Formula & Symmetry & System & Method & Remark & Result \\
\hline
Ba2Pt2In & C2/c & - & hybrid DFT (HSE06) & - & DOS within ~0.2 eV of EF 0.291 states/eV per atom \\
Ir3Cu4Al3 & P2/m & (100) surface, 11.3 Å film & vdW-DF-C09 & - & DOS within ~0.2 eV of EF 0.454 states/eV per atom \\
vanadium dioxide(R) & - & (001)-oriented surface, thickness t = 4.2 Å & DFT (LDA) & - & DOS within ~0.2 eV of EF 0.447 states/eV per atom; spin polarisation of the electronic states near the Fermi level 91.65 %; largest atomic spin magnetic moment 0.757 Bohr magnetons \\
YGeS & P4/nmm & (100) surface, 11.2 Å film & DFT-PBEsol & - & DOS within ~0.2 eV of EF 0.377 states/eV per atom \\
Ti3WIr2 & P4/mmm & (101) surface, 8.8 Å film & rev-vdW-DF2 & - & DOS within ~0.2 eV of EF 0.982 states/eV per atom \\
Au5ScY4 & P4/mmm, #123 & - & vdW-DF3-opt2 & - & DOS within ~0.2 eV of EF 0.661 states/eV per atom \\
WTaGe2Si2 (110) & P4/mmm, #123 & thickness t = 11.6 Å & optPBE-vdW & doubtful & DOS within ~0.2 eV of EF 0.586 states/eV per atom \\
PtRhScY (110) & P4mm, #99 & thickness t = 9.4 Å & hybrid DFT (HSE06) & doubtful & DOS within ~0.2 eV of EF 0.495 states/eV per atom \\
Mo6Ag & Fmmm & (010) surface, 11.0 Å film & r²SCAN+D3(BJ)-ATM & - & DOS within ~0.2 eV of EF 0.694 states/eV per atom \\
Al4NiSc2Ge2 (001) & I4/mmm, #139 & thickness t = 9.3 Å & hybrid DFT (HSE06) & - & DOS within ~0.2 eV of EF 0.454 states/eV per atom \\
Sc3NiAl3Si2 & - & (10-10) film, about 11 Å thick (on the ordered crystal's own axes), with Y for the outermost Sc & mBEEF & - & DOS within ~0.2 eV of EF 0.263 states/eV per atom \\
W5V4 (010) & C2/m, #12 & thickness t = 4.3 Å & HSE03 & - & DOS within ~0.2 eV of EF 1.083 states/eV per atom \\
ZrHf4C2N3 (110) & C2/m, #12 & thickness t = 9.1 Å & hybrid DFT (HSE06) & - & DOS within ~0.2 eV of EF 0.233 states/eV per atom \\
AuAg4In & Cmmm & - & r²SCAN+SOC & - & DOS within ~0.2 eV of EF 0.280 states/eV per atom \\
ZrNiGa & P-62m & (10-10) surface, 11.8 Å film & r²SCAN+SOC & - & DOS within ~0.2 eV of EF 0.604 states/eV per atom \\
Ir4Co & - & (0001) film, about 11 Å thick ({111} on the underlying cubic axes), with Pt for the outermost Ir & DFT-PBEsol & - & DOS within ~0.2 eV of EF 1.122 states/eV per atom; spin polarisation of the electronic states near the Fermi level -7.46 %; largest atomic spin magnetic moment 1.306 Bohr magnetons \\
VTiN (100) & P21/c, #14 & thickness t = 10.0 Å & DFT (LDA) & - & DOS within ~0.2 eV of EF 0.773 states/eV per atom \\
Cu2RhMg3 & P-3m1, #164 & - & DFT-PBEsol & - & DOS within ~0.2 eV of EF 0.391 states/eV per atom \\
V2Te3 & C2/m & - & rVV10 & - & DOS within ~0.2 eV of EF 0.727 states/eV per atom; arithmetic mean of the Voigt and Reuss shear moduli 17.04 GPa; Young's modulus (Voigt–Reuss–Hill average) 44.47 GPa; Poisson's ratio (Hill) 0.305 \\
ZrIr2Si & Cmcm & (001) surface, 3.4 Å film & hybrid DFT (HSE06) & - & DOS within ~0.2 eV of EF 0.940 states/eV per atom \\
Cr2Ti2C3 (10-11) & R-3m, #166 & thickness t = 5.1 Å & DFT (r2SCAN) & - & DOS within ~0.2 eV of EF 0.562 states/eV per atom; spin polarisation of the electronic states near the Fermi level -17.42 %; largest atomic spin magnetic moment 1.715 Bohr magnetons \\
ZnCu2Au & Pmm2, #25 & - & DFT (r2SCAN) & - & DOS within ~0.2 eV of EF 0.266 states/eV per atom; avg. Fermi velocity vF 10.41 10⁵ m/s \\
Zr3Zn4In2 & C2/m & - & SG4 & - & DOS within ~0.2 eV of EF 0.453 states/eV per atom \\
GaAgPtMg (110) & F-43m, #216 & thickness t = 4.5 Å & MS-PBEl & doubtful & DOS within ~0.2 eV of EF 0.542 states/eV per atom \\
InZn2Au2 (100) & I4/mmm, #139 & thickness t = 9.2 Å & r²SCAN+D3(BJ)+SOC & - & DOS within ~0.2 eV of EF 0.330 states/eV per atom \\
Ru3Cr (100) & Imm2, #44 & thickness t = 8.0 Å & TASK & - & DOS within ~0.2 eV of EF 1.080 states/eV per atom \\
Ti6Al2C & Fm-3m & - & DFT-PBEsol & - & DOS within ~0.2 eV of EF 1.239 states/eV per atom; spin polarisation of the electronic states near the Fermi level -31.86 %; arithmetic mean of the Voigt and Reuss shear moduli 37.92 GPa; Young's modulus (Voigt–Reuss–Hill average) 104.0 GPa; c11 152.8 GPa; c12 125.9 GPa \\
Ni2PtGe4 & R-3m, #166 & - & DFT-PBEsol & - & DOS within ~0.2 eV of EF 0.335 states/eV per atom \\
Zr5S2 (001) & C2/c, #15 & thickness t = 6.4 Å & DFT-PBEsol & - & DOS within ~0.2 eV of EF 0.877 states/eV per atom \\
BiNiTe & Pmn21, #31 & - & DFT (r2SCAN) & - & DOS within ~0.2 eV of EF 0.587 states/eV per atom \\
Rh8Ru & - & slab model of the (100) surface, parent-cubic {110} orientation, with a thickness of about 8 Å & DFT-PBEsol & - & DOS within ~0.2 eV of EF 1.423 states/eV per atom \\
Mo5W4Zr (110) & P4/mmm, #123 & thickness t = 6.7 Å & DFT-PBEsol & doubtful & DOS within ~0.2 eV of EF 1.020 states/eV per atom \\